Simulation summary

Calculations on the reaction WF6 → WF5* + F* (opening one of the surface's Si-O bonds) on amorphous SiO2 with 4.1 OH per nm² (1.45 nm² cell, gas at 10 Pa) with transition-state theory on HSE06-D3(BJ)//r2SCAN+rVV10 (remark: r2SCAN+rVV10 missed its lab check on sticking probabilities; one patch of a glass that a learned potential made; the slab has a lower form; with estimated vibrations) yield a log10 of the first-order rate constant for reaction of the adsorbed species, in s⁻¹, at 250 °C of 1.1.

With transition-state theory on optB88-vdW//r2SCAN+rVV10, we obtain for the reaction O-H* + Ru(tmm)(CO)3 → O-Ru(CO)3(tmm·H)* (Ru(tmm)(CO)3 = tricarbonyl(trimethylenemethane)ruthenium) at a full inhibitor layer of butylphosphonic acid (bound by BuPO3H2 + OH* → PC4H10O3* + H2O; 3.4 per nm²) on amorphous TiO2 with 4.1 OH per 100 Å² of surface (surface cell area 1.46 nm², p = 10 Pa) (remark: not checked against measurements; from a constrained structure, not a true saddle; one patch of a glass that a learned potential made; with estimated vibrations) a log10 of the first-order rate constant for reaction of the adsorbed species, in s⁻¹, at 250 °C of -45.8.

With transition-state theory on optB88-vdW//r2SCAN+rVV10, we obtain for the reaction PCl3 → PCl2* + Cl* (opening one of the surface's Si-Si bonds) on silicon (100) surface, 2×1 dimer reconstruction, with one hydrogen atom on each dimer atom (surface cell area 1.18 nm², p = 10 Pa) (remark: r2SCAN+rVV10 missed its lab check on sticking probabilities; with estimated vibrations) a log10 of the first-order rate constant for reaction of the adsorbed species, in s⁻¹, at 250 °C of -2.9.

With transition-state theory on rev-vdW-DF2//r2SCAN+rVV10, we obtain for the reaction MoO2Cl2 → MoO2Cl* + Cl* at a full inhibitor layer of HCOOH (bound by HCOOH → CHO2* + ½ H2; 7.2 per nm²) on bare Mo(110) (1.54 nm² cell, gas at 10 Pa) (remark: not checked against measurements; the adsorbed precursor is ionized, so this holds only at about one per cell; the top may be a constrained point on the way into the layer; with estimated vibrations) a log10 of the first-order rate constant for reaction of the adsorbed species, in s⁻¹, at 400 °C of -0.3.

Calculations on the reaction O-[C4H13NSi]* + HfCl4 → O-HfCl3* + [C4H13NSi]Cl at a full inhibitor layer of bis(dimethylamino)dimethylsilane (bound by SiMe2(NMe2)2 + 2 H* → SiC4H13N* + C2H7N; 2.0 per nm²), less one molecule per cell, on amorphous WO3 with 4.1 OH/nm² (model of the native oxide on W) (surface cell area 1.46 nm², p = 10 Pa) with transition-state theory on rev-vdW-DF2//r2SCAN+rVV10 (remark: not checked against measurements; an upper limit; one patch of a glass that a learned potential made; the product isn't quite the equation's; with estimated vibrations) yield a log10 of the first-order rate constant for reaction of the adsorbed species, in s⁻¹, at 250 °C of -17.6.

Calculations on the reaction [C2H5O]* + MoCl5 → Cl* + [C2H5O]MoCl4 at a full inhibitor layer of ethanol (bound by EtOH + OH* → C2H5O* + H2O; 5.9 per nm²) on amorphous HfO2 with 6.7 OH per 100 Å² of surface (surface cell area 1.19 nm², p = 10 Pa) with transition-state theory on optB88-vdW//r2SCAN+rVV10 (remark: not checked against measurements; an unconfirmed saddle; one patch of a glass that a learned potential made; with estimated vibrations) yield a log10 of the first-order rate constant for reaction of the adsorbed species, in s⁻¹, at 400 °C of 1.7.

With transition-state theory on HSE06-D3(BJ)//r2SCAN+rVV10, we obtain for the reaction N-H* + MoO2Br2 → N-MoO2Br* + HBr on a-Si3N4 slab terminated by NH2 (4.3 nm⁻²) and NH (4.3 nm⁻²) (surface cell area 1.16 nm², p = 10 Pa) (remark: r2SCAN+rVV10 missed its lab check on sticking probabilities; its edge-sharing tetrahedra may be unusually reactive; one patch of a glass that a learned potential made; the slab has a lower form; with estimated vibrations) a log10 of the first-order rate constant for reaction of the adsorbed species, in s⁻¹, at 250 °C of 8.1.

With transition-state theory on ωB97M-V//r2SCAN+rVV10, we obtain for the reaction O-H* + Hf(NEtMe)4 → O-Hf(NEtMe)3* + HNEtMe (Hf(NEtMe)4 = tetrakis(ethylmethylamido)hafnium) on hydroxylated m-ZrO2(-111), bridging OH coverage 4.5 nm⁻² (surface cell area 1.33 nm², p = 10 Pa) (remark: r2SCAN+rVV10 missed its lab check on sticking probabilities; includes a rearrangement of the surface; with estimated vibrations) a log10 of the first-order rate constant for reaction of the adsorbed species, in s⁻¹, at 250 °C of 10.3.

Calculations on the reaction [C4H9S]* + Ru(tmm)(CO)3 → [C4H9S]Ru(tmm)(CO)2* + CO (Ru(tmm)(CO)3 = tricarbonyl(trimethylenemethane)ruthenium) at a full inhibitor layer of butanethiol (bound by BuSH → C4H9S* + ½ H2; 6.1 per nm²) on bare Co(0001) (1.47 nm² cell, gas at 10 Pa) with transition-state theory on rev-vdW-DF2//r2SCAN+rVV10 (remark: not checked against measurements; from a constrained structure, not a true saddle; with estimated vibrations) yield a log10 of the first-order rate constant for reaction of the adsorbed species, in s⁻¹, at 250 °C of -61.6.

With transition-state theory on optB88-vdW//r2SCAN+rVV10, we obtain for the reaction BuSH → C4H9S* + H* (by C-H scission; BuSH = butanethiol) on clean NiSi(010) facet (space group No. 62 in the Pnma setting, shortest lattice vector b) (surface cell area 1.13 nm², p = 10 Pa) (remark: r2SCAN+rVV10 missed its lab check on sticking probabilities; the slab has a lower form; with estimated vibrations) a log10 of the first-order rate constant for reaction of the adsorbed species, in s⁻¹, at 250 °C of 2.6.

Calculations on the reaction [C6H4N3]* + HfCp(NMe2)3 → NMe2* + [C6H4N3]Hf(C5H5)(NMe2)2* (HfCp(NMe2)3 = (cyclopentadienyl)tris(dimethylamido)hafnium) at a full inhibitor layer of benzotriazole (bound by benzotriazole → C6H4N3* + ½ H2; 4.7 per nm²) on bare Cu(111) (1.48 nm² cell, gas at 10 Pa) with transition-state theory on optB88-vdW//r2SCAN+rVV10 (remark: not checked against measurements; a structure isn't fully relaxed; a surface atom is drawn up, over an unknown barrier; from a constrained structure, not a true saddle; with estimated vibrations) yield a log10 of the first-order rate constant for reaction of the adsorbed species, in s⁻¹, at 250 °C of -54.2.

Calculations on the reaction Hf(OtBu)4 → Hf(OtBu)3* + OtBu* (Hf(OtBu)4 = tetrakis(tert-butoxo)hafnium) at a full inhibitor layer of trimethoxy(propyl)silane (bound by Si(nPr)(OMe)3 → SiC5H13O2* + CH2O* + ½ H2; 2.0 per nm²) on bare tungsten(110) (surface cell area 1.48 nm², p = 10 Pa) with transition-state theory on optB88-vdW//r2SCAN+rVV10 (remark: not checked against measurements; from a constrained structure, not a true saddle; the inhibitors move aside, over an unknown barrier; with estimated vibrations) yield a log10 of the first-order rate constant for reaction of the adsorbed species, in s⁻¹, at 250 °C of -34.4.

Calculations on the reaction MeSH → SMe* + H* (by S-H scission, with the H going to the surface's N; MeSH = methanethiol) on clean TiN(100) (surface cell area 1.16 nm², p = 10 Pa) with transition-state theory on optB88-vdW//r2SCAN+rVV10 (remark: r2SCAN+rVV10 missed its lab check on sticking probabilities; with estimated vibrations) yield a log10 of the first-order rate constant for reaction of the adsorbed species, in s⁻¹, at 250 °C of 10.1.

With transition-state theory on rev-vdW-DF2//r2SCAN+rVV10, we obtain for the reaction [C2H3O2]* + Ru(dmpd)2 → dmpd* + [C2H3O2]Ru(dmpd)* (Ru(dmpd)2 = bis(2,4-dimethylpentadienyl)ruthenium) at a full inhibitor layer of acetic acid (bound by AcOH → C2H3O2* + ½ H2; 7.6 per nm²) on bare Ru(0001) (1.57 nm² cell, gas at 10 Pa) (remark: not checked against measurements; a surface atom is drawn up, over an unknown barrier; from a constrained structure, not a true saddle; its electronic state is in doubt; with estimated vibrations) a log10 of the first-order rate constant for reaction of the adsorbed species, in s⁻¹, at 250 °C of -67.6.

With transition-state theory on optB88-vdW//r2SCAN+rVV10, we obtain for the reaction O-H* + MoO2Cl2 → O-MoO2Cl* + HCl at a full inhibitor layer of butylphosphonic acid (bound by BuPO3H2 + OH* → PC4H10O3* + H2O; 5.4 per nm²), less one molecule per cell, on amorphous Al2O3 with 7.2 OH per 100 Å² of surface (surface cell area 1.11 nm², p = 10 Pa) (remark: not checked against measurements; a higher saddle may lie on the way; one patch of a glass that a learned potential made; the reference layer relaxed to a lower form; the slab has a lower form; with estimated vibrations) a log10 of the first-order rate constant for reaction of the adsorbed species, in s⁻¹, at 400 °C of 6.2.

With transition-state theory on optB88-vdW//r2SCAN+rVV10, we obtain for the reaction Ru(tmm)(CO)3 → Ru(tmm)(CO)2* + CO (Ru(tmm)(CO)3 = tricarbonyl(trimethylenemethane)ruthenium) at a full inhibitor layer of aniline (bound by aniline + OH* → C6H6N* + H2O; 3.9 per nm²), less one molecule per cell, on amorphous Ta2O5 with 4.7 OH per nm² (1.27 nm² cell, gas at 10 Pa) (remark: not checked against measurements; one patch of a glass that a learned potential made; the slab has a lower form; with estimated vibrations) a log10 of the first-order rate constant for reaction of the adsorbed species, in s⁻¹, at 250 °C of -4.8.

With transition-state theory on optB88-vdW//r2SCAN+rVV10, we obtain for the reaction Ru(EtCp)2 → Ru(EtCp)* + EtCp* (Ru(EtCp)2 = bis(ethylcyclopentadienyl)ruthenium) on wurtzite CoO(0001) with 5.7 bridging OH per nm² (a model of cobalt's native oxide) (1.40 nm² cell, gas at 10 Pa) (remark: r2SCAN+rVV10 missed its lab check on sticking probabilities; a lower path may exist; the saddle covers only part of the step; this method nearly closes the oxide's gap; with estimated vibrations) a log10 of the first-order rate constant for reaction of the adsorbed species, in s⁻¹, at 250 °C of -6.7.

Calculations on the reaction Si-H* + SiMe3(NMe2) → Si-NMe2* + SiHMe3 (SiMe3(NMe2) = (dimethylamino)trimethylsilane) on (2×1)-reconstructed Si0.5Ge0.5(100) with each dimer atom capped by one H (surface cell area 1.22 nm², p = 10 Pa) with transition-state theory on HSE06-D3(BJ)//r2SCAN+rVV10 (remark: r2SCAN+rVV10 missed its lab check on sticking probabilities; one random arrangement of the alloy; with estimated vibrations) yield a log10 of the first-order rate constant for reaction of the adsorbed species, in s⁻¹, at 250 °C of -2.0.